| formula | symmetry | method | remark | result | expt. |
|---|---|---|---|---|---|
| Co1 Ga4 Rh2 Y1 | R3̄m, No. 166 | r2SCAN meta-GGA | - | Drude plasma frequency 3.21 eV; vF,rms 3.93 ×10⁵ m/s; ρ·λ 20.4 ×10⁻¹⁶ Ω m²; plasma frequency along the direction where it is lowest 1.62 eV; maximum plasma frequency 3.76 eV; ρ × λ (best axis) 15.1 ×10⁻¹⁶ Ω m² | - |
| P2 Pd1 Sr2 | C2/m, No. 12 | r2SCAN meta-GGA | - | shear modulus 35.5 GPa; Young's modulus E 89.9 GPa; negative ratio of transverse to axial strain 0.27; density 4.79 g/cm3; B 63.8 GPa; A^U 0.36 | - |
| Hf2 N2 O1 | P1, No. 1 | r2SCAN meta-GGA | - | splitting of the top two valence bands 0.14 eV | - |
| CaSc2O4 | Pnma | r2SCAN meta-GGA | - | C44 95.5 GPa; C55 81.8 GPa; C66 77.4 GPa | - |
| Ni1 Si1 Ta1 | Pnma, No. 62 | r2SCAN meta-GGA | - | average interband ε₂ between 800 and 2500 nm 29 | - |
| alpha-BaAlF₅ | - | r2SCAN + SOC | - | valence-band spin splitting Δv 1 meV; magnitude of the conduction-band spin splitting 0.00 meV | - |
| Ag1 Au1 Cl6 Cs2 | Fm3̄m, No. 225 | r2SCAN+rVV10 | - | Ag 4d projected DOS at the Fermi level (states/eV per Ag atom) 0.23; Au 5d projected DOS at the Fermi level (states/eV per Au atom) 0.65; Cl 3p projected DOS at the Fermi level (states/eV per Cl atom) 0.22 | - |
| Br5 Li1 Pu1 Rb1 | C2/c, No. 15 | r2SCAN+rVV10 shifted to the HSE06 gap | - | long-wavelength limit of the optical refractive index n∞ 1.69; ε∞ 2.85; index of refraction n for 589 nm light 1.71; static electronic birefringence 0.014; Δn(589 nm) 0.012; Abbe's number 36 | - |
| La4 Pd3 Zn1 | Pmm2, No. 25 | r2SCAN meta-GGA | - | volume 26.2 A^3/atom | - |
| Al2 O3 | P3̄1c, No. 163 | r2SCAN meta-GGA | - | convex hull distance ΔE_hull 86 meV per atom; cohesive energy 6.36 eV/atom; density 3.78 g/cm3 | Al2 O3 (R-3c): density = 3950 kg/m³ (fiber FP); Al2 O3 (phase not stated): cohesive energy = 6.386 eV per atom (heats of formation) |
| Ba2ZnGe3 | P63/mmc | r2SCAN meta-GGA | - | Drude plasma frequency 1.14 eV; vF,rms 3.02 ×10⁵ m/s; ρ·λ 129 ×10⁻¹⁶ Ω m²; plasma frequency along the direction where it is lowest 0.72 eV; maximum plasma frequency 1.31 eV; ρ × λ (best axis) 100 ×10⁻¹⁶ Ω m² | - |
| Ge1 N2 P1 Ti4 | P6̄m2, No. 187 | r2SCAN meta-GGA | - | P 3p orbital occupancy per atom 3.7; DOS-weighted average of E − EF over occupied P 3p states -3.88 eV; N 2p orbital occupancy per atom 4.1; DOS-weighted average of E − EF over occupied N 2p states -5.62 eV | - |
| antipovite (Cu₅O₂(PO₄)₂) | - | HSE06 hybrid DFT | - | calculated band gap Eg 3.41 eV | - |
| NbPd12Cu3 | P4/mmm | r2SCAN meta-GGA | - | Nb 4d orbital occupancy per atom 3.9; DOS-weighted average of E − EF over occupied Nb 4d states -3.36 eV; Pd 4d orbital occupancy per atom 9.3; DOS-weighted average of E − EF over occupied Pd 4d states -2.81 eV; Cu 3d orbital occupancy per atom 9.8; DOS-weighted average of E − EF over occupied Cu 3d states -2.00 eV | - |
| Mg2Au4Sn | C2/m | r2SCAN meta-GGA | - | density of states at the Fermi level 0.26 per eV per atom | - |
| C₁₃H₁₅Cl₄NO₄ | P2₁, No. 4 | r2SCAN+rVV10 | - | electric field gradient Vzz at N 1.91 ×10²¹ V/m²; EFG asymmetry (N) 0.26; N quadrupolar coupling constant CQ (absolute value) 0.945 MHz; highest zero-field quadrupole resonance frequency of the N nuclei 0.771 MHz | - |
| Ga4 Ir1 Pt3 Y2 | P4̄m2, No. 115 | r2SCAN meta-GGA | - | Drude plasma frequency 4.49 eV; vF,rms 4.95 ×10⁵ m/s; ρ·λ 13.8 ×10⁻¹⁶ Ω m²; plasma frequency along the direction where it is lowest 3.80 eV; maximum plasma frequency 4.79 eV; ρ × λ (best axis) 12.3 ×10⁻¹⁶ Ω m² | - |
| Th(AsO4)F | C2/m | r2SCAN shifted to the HSE06 gap | - | direct absorption onset at α = 1 μm⁻¹ 7.08 eV; calculated absorption edge offset above Eg 0.58 eV; direct absorption onset at α = 10 μm⁻¹ 7.51 eV; α at 589 nm (direct transitions only) 0.00 per μm; photovoltaic efficiency limit of a 0.5 μm film from direct optical transitions 0.0 % | - |
| O7 Rb3 Sc1 Si2 | P6₃/mmc, No. 194 | r2SCAN meta-GGA | - | ab-plane hole mass 1.5 mₑ | - |
| B1 Co1 Pt1 | Fdd2, No. 43 | r2SCAN meta-GGA | - | Co 3d projected DOS at the Fermi level (states/eV per Co atom) 0.91; Pt 5d projected DOS at the Fermi level (states/eV per Pt atom) 0.35; B 2p projected DOS at the Fermi level (states/eV per B atom) 0.14 | - |
| C₂₈H₂₀N₂O₄ | P1̄, No. 2 | HSE06 hybrid DFT | - | calculated direct band gap 3.24 eV; calculated Eg^SOC 3.11 eV | - |
| Mo4 Ta2 W3 | P3̄m1, No. 164 | r2SCAN meta-GGA | - | calculated band gap Eg 0.00 eV | - |
| Al4 Au8 Y1 | I4/mmm, No. 139 | r2SCAN meta-GGA | metallic, and in good metals electrons carry most of the heat | bulk modulus divided by modulus of rigidity 3.62; longitudinal acoustic velocity 3.52 km s⁻¹; transverse wave speed cT 1.58 km s⁻¹; average sound velocity 1.78 km s⁻¹; Debye characteristic temperature 204 K; minimum lattice thermal conductivity κ_min 0.55 W/m-K | - |
| BaCu4O4 | P4/nbm | r2SCAN+U | - | volume 14.7 A^3/atom | - |